The band of the wag of CH2 bonded to C and Si (mixed with the rock of CH3 bonded to C; one mode per cell) at the reacting site after the step O-H* + Si(nPr)(OMe)3 → O-Si(nPr)(OMe)2* + MeOH on α-cristobalite SiO2(101) surface with 4.9 single silanol groups per nm² (slab model with a cell area of 1.6 nm²) was studied in rev-vdW-DF2 (remark: not checked against measurements; the product may have lower forms), where its out-of-plane IR intensity per cell equals 1.2 km/mol.